DFT results

InGaS2, atomically thin sheet; DFT-PBEsol; calculated E_g 2.03 eV
trigonal W4SSe7 in No. 156; GFN1-xTB (tight binding); calculated E_g 1.13 eV